Computed values

We ran BEEF-vdW on rescaled rev-vdW-DF2 geometries on upward diffusion of subsurface hydrogen at the Si/Ti-terminated (210) facet of TiSi (axes b < c < a, 1.0 H atoms/nm², from its most stable site 2.15 to 4.3 Å deep to that up to 2.15 Å deep) (remark: not checked against measurements) and found that its overall barrier (without zero-point energy) is 0.65 eV.
When interstitial Cl in amorphous In-Ga-Zn oxide (In:Ga:Zn = 1:3:2) is calculated with HSE06 (relaxed in HSE06) (remark: a learned potential made the glass; not checked against measurements; a lower hop is often missed; one hop doesn't show how mobile it is), the standard deviation over sites of the lowest single-hop barrier (charge -1, Cl moves to another place) is 0.70 eV.
When the vacancy–gallium complex (V_Al–Ga_Al) in alpha-alumina (space group R-3c) (charge -1, spin 1, about C1 symmetry, nucleus: O with 4 Al at 1.86 to 2.01 Å, 2.5 Å from the atom with the most spin) is calculated with PBEsol on HSE06 geometries (remark: the sign means little, as η is near 1), the quadrupole coupling eQVzz/h of ¹⁷O is -0.94 MHz.
When a Ga atom (bonded to 5 O; 3.91 Å from the defect) at an O vacancy holding two H (charge +2; as one H on metal and a hydroxyl; the missing O was bonded to 2 In and 2 Ga; nearest metals Ga at 1.7 Å, In at 2.3 Å, In at 2.4 Å, Ga at 2.6 Å and In at 3.5 Å) in a-In–Ga–Zn–O with cation ratio In:Ga:Zn = 3:2:1 is calculated with LAK on r2SCAN geometries (remark: such values missed their lab check; a learned potential made the glass), the quadrupole coupling C_Q of ⁷¹Ga is -10.9 MHz.
When the hydrogen–magnesium complex (H_i–Mg_Al) in wurtzite aluminum nitride (space group P63mc) (charge -1, spin 1/2, about Cs symmetry, nucleus: N with 3 Al at 1.84 to 1.87 Å, 1 Mg at 2.04 Å and 1 H at 2.07 Å, 2.07 Å from the atom with the most spin, mean of 2 alike) is calculated with DFT-HSE06 (remark: this charge is never the stable one), the principal ¹⁴N hyperfine value (smallest in size) is 14.8 MHz, the principal ¹⁴N hyperfine value (middle in size) is 14.8 MHz, the principal ¹⁴N hyperfine value (largest in size) is 29.5 MHz and the core-polarization part of the isotropic ¹⁴N hyperfine coupling is -4.51 MHz.
When a Ge dangling bond (backed by three Ge) near the interface of HfO2 on Ge(001) (0.7 Å into the Ge from interface 2, the lower (001) face of Ge against HfO2, total charge 0, reaction: Ge• + H2 → Ge-H + H) is calculated with LC-ωPBE (remark: one path at one site in one model; an end point may not be fully relaxed; may include a change elsewhere in the stack; not checked against measurements), the reaction energy from separated reactants to separated products is 1.19 eV.
When Si–Si bond cleavage in the silicon cluster model SiH3-SiH3 by HF in water (6 added explicit waters, c(etchant) = 1 mol/L, along the associative path) is calculated with ωB97M-V/SMD//B3LYP-D4 (remark: this method missed its lab check), the Gibbs energy barrier at 25 °C (largest rise from the reactants or any minimum reached first) is 94.1 kJ/mol, the log10 of the Eyring rate per bond in s⁻¹ (25 °C, 1 mol/L of etchant) is -3.7 and the log10 of the second-order Eyring rate constant per bond in L mol⁻¹ s⁻¹ (25 °C, dilute limit) is -3.7.
We ran PBEsol ΔSCF on r2SCAN+rVV10 geometries on an O atom (bonded to C, and to Hf of the surface; accepting an H bond from O) of intact adsorbed acetylacetone (enol) on (-111) face of monoclinic-phase HfO2 hydroxylated to 2.3 terminal and 2.3 bridging OH nm⁻² with 2.3 coadsorbed H2O nm⁻² (areal coverage of 0.76 per square nanometer) (remark: its lab check passed, but had no case like this; at best metastable, as a reacted form is lower) and found that its core-level O 1s binding energy (from the vacuum level of the adsorbate-free surface, calibrated to one measured line) is 537.42 eV and its core-level O 1s binding-energy shift (relative to the substrate's own line) is 2.54 eV.
When S on Si's site next to a vacancy of Si in 4H-SiC (space group P63mc) (in the lowest form on its migration path) is calculated with DFT-HSE06 (remark: a rival form or path lies close; the supercell may bias an open shell's anisotropy; not checked against measurements), the lowest principal value of the elastic dipole (positive if it expands the crystal) (charge +1, Fermi level at the valence band top) is -32.5 eV, the middle principal value of the elastic dipole (positive if it expands the crystal) (charge +1, Fermi level at the valence band top) is -8.5 eV and the highest principal value of the elastic dipole (positive if it expands the crystal) (charge +1, Fermi level at the valence band top) is 0.0 eV.
We ran RPBE//r2SCAN+rVV10 on the reaction O-Sn(iPr)(NMe2)2* + NH3 → O-Sn(iPr)(NH2)(NMe2)* + HNMe2 (co-reactant's ligand exchange; following O-H* + Sn(iPr)(NMe2)3 → O-Sn(iPr)(NMe2)2* + HNMe2; the grafted Sn is bonded to one O of the surface) on α-cristobalite SiO2(101) with a single-silanol density of 4.9 nm⁻² (in-plane supercell area of 1.63 nm²) (remark: r2SCAN+rVV10 missed its lab check on barriers; a higher saddle may lie on the way; a lower path may exist; the saddle covers only part of the step) and found that its activation barrier (from the adsorbed state) is 0.57 eV, its transition-state energy (relative to the separated reactants) is 0.25 eV, its reverse barrier (from the adsorbed products) is 0.50 eV and its overall barrier (largest rise from any state to a later one, desorption included) is 0.57 eV.
When monoclinic P21/c ZrO2 doped with 12.5% Ti on the cation sites (on a (001) polar-phase template at -2% epitaxial strain, in its own energetically favored orientation, one Zr28Ti4O64 quasirandom configuration) is calculated with r2SCAN+rVV10 (remark: not checked against measurements), the energy relative to the polar Pca21 film is -33.9 meV per formula unit.
We ran binary-encounter-Bethe (BEB) theory on G0W0 levels//ωB97X-D3(BJ) on gaseous BrF4 (name: bromine tetrafluoride) (remark: not checked against measurements) and found that its total electron-impact ionization cross section at 15 eV is 0.0973 Å², its total electron-impact ionization cross section at 20 eV is 1.21 Å², its total electron-impact ionization cross section at 30 eV is 3.76 Å², its total electron-impact ionization cross section at 50 eV is 6.57 Å², its total electron-impact ionization cross section at 70 eV is 7.77 Å² and its total electron-impact ionization cross section at 100 eV is 8.30 Å².
We ran HSE06 ΔSCF on an O atom (bonded to 1 S at 1.61 Å and 2 Ga at 1.96 to 2.05 Å; bonded to the added S; 2.5 Å into the amorphous InGaZnO4 from the interface) at an O vacancy with added S (charge +6; 2.3 Å into the amorphous InGaZnO4 from the interface) in a stack of a-Al2O3/a-InGaZnO4 stack (remark: atoms' shifts narrowly missed their lab check; one small model of the interface; includes a wider rearrangement of the stack; an unsure alignment; atoms move off their sites; the passivant doesn't stay bonded at the defect) and found that its core-level O 1s binding-energy shift (relative to the mean line inside the amorphous InGaZnO4 without the defect) is 3.63 eV.
We ran harmonic transition-state theory on r2SCAN+rVV10//rev-vdW-DF2 on the surface dissociation step SiF2I* + * → SiF2* + I* on Co/Si-terminated CoSi2(110) (remark: the same calculation in rev-vdW-DF2 missed its lab check on barriers) and found that its log10 of the forward rate constant in s⁻¹ (200 °C) is 12.8, its log10 of the forward rate constant in s⁻¹ (300 °C) is 12.8, its log10 of the forward rate constant in s⁻¹ (400 °C) is 12.8 and its log10 of the backward rate constant in s⁻¹ (300 °C, per site at unit coverages) is 11.8.
When a C atom (in CH3; bonded to 3 H, and to Ru of the surface) of reacted Hf(MeCp)2Me(OMe) (split into C13H17HfO (on O) and CH3 (on Ru)) on Ru(0001), with a quarter layer of O in hcp hollows (2×2) (coverage 0.57 per nm²) is calculated with RPBE ΔSCF on r2SCAN+rVV10 geometries (remark: not checked against measurements; other products may be lower), the core-level C 1s binding-energy shift (relative to C bonded to 3 H and Hf in gaseous Hf(MeCp)2Me(OMe), after adding the adsorbate-free surface's work function) is -0.47 eV.
We ran PW6B95-D3(BJ)//ωB97X-D3(BJ) on the gas-phase reaction Mo(OH)2Cl2 + H2O → Mo(OH)3Cl + HCl (remark: the same calculation in ωB97M-V missed its lab check on transition metals' reaction enthalpies) and found that its reaction enthalpy at 298 K is 30.2 kJ/mol.